Calculated properties

Q: What does LAK on r2SCAN geometries give for an In atom (bonded to 5 O; 3.43 Å from the defect) at interstitial H (charge +1; as a hydroxyl; nearest metals Zn at 2.5 Å, Ga at 2.5 Å, In at 2.6 Å, In at 3.4 Å and In at 3.4 Å) in amorphous InGaZnO4 (remark: such values missed their lab check, which had only other elements; a learned potential made the glass)?
A: The C_Q (e²qQ/h) of ¹¹⁵In is 122 MHz.

Task: estimate the PBEsol result for the band of the bend of OH bonded to Si (the 3rd highest in wavenumber of 3 such; 4 modes per cell) at the reacting site before the step O-H* + SiMe3Cl → O-SiMe3* + HCl on SiO2 (amorphous, surface OH: 4.1 nm⁻²) (slab model with a cell area of 1.5 nm²) (remark: such values missed their lab check in r2SCAN+rVV10; one small patch, and a learned potential made the glass).
Answer: harmonic vibrational frequency (intensity-weighted average) 854 cm⁻¹